| formula | system | functional | remark | energy of the transition state less that on the clean surface, both relative to the gas [eV] |
|---|---|---|---|---|
| CH<sub>3</sub>OH(a) → CH<sub>3</sub>O(a) + H(a) on Rh(211) precovered with 1.7 hexafluoroacetylacetonato ligands/nm² | 1.78 nm² cell, hfac: hexafluoroacetylacetonate | r²SCAN+rVV10//rev-vdW-DF2 | the same calculation in rev-vdW-DF2 missed its lab check on clean surfaces' barriers; the layer has a lower arrangement that the search missed; the search may have missed a lower arrangement of the layer; the slab's lower magnetic state isn't used; the clean surface's cell may differ in width | 0.17 |
| reaction RuCl4* → RuCl3* + Cl* on Ru/Si-terminated CsCl-type RuSi(110) precovered with 6.2 Cl per nm² | in-plane cell area 0.97 nm² | optB88-vdW//rev-vdW-DF2 | the same calculation in rev-vdW-DF2 missed its lab check on clean surfaces' barriers; the saddle has no imaginary mode on a rigid slab; the surface itself rearranges; the layer rearranges into a higher form than its reference, and a lower one may exist; the search may have missed a lower arrangement of the layer | 1.73 |
| Ru(C<sub>6</sub>H<sub>6</sub>)(chd)* → Ru(cyclo[CCHCHCHCHCH])(chd)* + H* on the Ru(0001) surface carrying 7.5 adsorbed CO per nm² | 1.59 nm² cell, chd: 1,3-cyclohexadiene | optB88-vdW//rev-vdW-DF2 | the same calculation in rev-vdW-DF2 missed its lab check on clean surfaces' barriers; the clean surface's cell may differ in width | 0.18 |
| SiH<sub>3</sub>N(CH<sub>3</sub>)<sub>2</sub>* → SiH<sub>2</sub>N(CH<sub>3</sub>)<sub>2</sub>* + H* elementary reaction on Si-terminated PtSi ((011) facet, axes b < a < c) with an Si precoverage of 15.8 per nm² | cell cross-section 1.58 nm^2 | optB88-vdW//rev-vdW-DF2 | the same calculation in rev-vdW-DF2 missed its lab check on clean surfaces' barriers; the surface itself rearranges; the search may have missed a lower arrangement of the layer; it binds differently on the clean surface | 0.61 |
| reaction Si2Cl6* → 2 SiCl3* on Ni-terminated δ-Ni2Si(100) (axes b < a < c) precovered with 1.9 CH2CHCH2 per nm² | cell cross-section 1.05 nm^2 | optB88-vdW//rev-vdW-DF2 | the same calculation in rev-vdW-DF2 missed its lab check on clean surfaces' barriers; the barrier may be too high, as the path starts above the reactants' lowest state; the layer rearranges into a higher form than its reference, and a lower one may exist; the clean surface's value is doubtful; it binds differently on the clean surface | 1.05 |
| dissociation of adsorbed HCOOH into adsorbed HCO and OH on Mo(321) with 2.4 cyclopentadienyl (Cp) per nm² already adsorbed | cell cross-section 1.67 nm^2 | optB88-vdW//rev-vdW-DF2 | the same calculation in rev-vdW-DF2 missed its lab check on clean surfaces' barriers; the layer has a lower arrangement that the search missed; the clean surface's cell may differ in width | -0.10 |
| bond-breaking step CH<sub>3</sub>CH(CH<sub>3</sub>)OH* → CH<sub>3</sub>CH(CH<sub>3</sub>)O* + hydrogen adatom on iridium (111) with a preadsorbed CH<sub>2</sub>CHCH<sub>2</sub> density of 2.9 nm⁻² | cell cross-section 1.03 nm^2 | RPBE//rev-vdW-DF2 | - | 0.66 |
| MoOCl<sub>4</sub>(a) → MoCl<sub>4</sub>(a) + O(a) on Si-terminated Mo<sub>3</sub>Si(110) predosed to a coverage of 7.4 Cl atoms/nm² | cell cross-section 1.35 nm^2 | optB88-vdW//rev-vdW-DF2 | the same calculation in rev-vdW-DF2 missed its lab check on clean surfaces' barriers; the layer rearranges into a higher form than its reference, and a lower one may exist; it binds differently on the clean surface | 3.23 |
| reaction SiH2I2* → SiHI2* + H* on Si-terminated IrSi(011) (axes b < a < c) precovered with 2.5 CH2CHCH2 per nm² | cell cross-section 1.57 nm^2 | rev-vdW-DF2 | this method missed its lab check on clean surfaces' barriers; it binds differently on the clean surface | 0.55 |
| TaI<sub>5</sub>* + Si* → TaI<sub>4</sub>* + SiI* on Si-terminated TaSi<sub>2</sub>(10-12) with a Si precoverage of 11.8 per nm² | cell cross-section 1.53 nm^2 | optB88-vdW//rev-vdW-DF2 | the same calculation in rev-vdW-DF2 missed its lab check on clean surfaces' barriers; the barrier may be too high, as the path starts above the reactants' lowest state; the surface itself rearranges; the clean surface was searched harder than the layer | 0.57 |
| the reaction AlH(CH3)2* → Al(CH3)2* + H* on Al-terminated γ-TiAl(110) precovered with 7.3 Br per nm² | 1.37 nm² cell | RPBE//rev-vdW-DF2 | the layer has a lower arrangement that the search missed; the barrier may be too high, as the path starts above the reactants' lowest state; the saddle has no imaginary mode on a rigid slab; the surface itself rearranges; may include a further rebuilding of the surface; it binds differently on the clean surface | 1.47 |
| elementary step HCN* → CH* + N* on Si-terminated WSi<sub>2</sub>(112) (tetragonal phase) at an initial N* coverage of 12.1 nm⁻² | cell cross-section 1.24 nm^2 | optB88-vdW//rev-vdW-DF2 | the same calculation in rev-vdW-DF2 missed its lab check on clean surfaces' barriers; the layer has a lower arrangement that the search missed; the barrier may be too high, as the path starts above the reactants' lowest state; the saddle has no imaginary mode on a rigid slab; the surface itself rearranges; counts from the reactant's rearranged layer; the top may be too high, as its layer is in a higher form than the reactant's; may include a further rebuilding of the surface; a lower path, on which other bonds change too, may exist; the barrier may be too low, as DFT didn't follow the whole path | 0.28 |